Simulation summary

An In atom (bonded to 6 O at 2.06 to 2.39 Å) in amorphous InGaZnO4 (defect-free, quenched sample 3) was studied in LAK on r2SCAN geometries (remark: such values missed their lab check, which had only other elements; a learned potential made the glass), where its ¹¹⁵In nuclear quadrupole coupling constant (C_Q) equals -257 MHz.